Computed values

(001)-oriented W3GeSi5 surface [C2], film thickness 13.3 Å
functional: GGA-PBEsol
mean nearest-neighbour (NN) spacing: 2.501 angstrom
geometric slab thickness excluding atomic radii: 11.28 angstrom
minimum interatomic distance: 2.431 angstrom

(001)-oriented CrB-type calcium monosilicide surface [Cmcm], film thickness 5.8 Å
functional: r²SCAN
remark: doubtful: it includes the strain energy of another functional's geometry
surface energy γ: 1.0 J/m2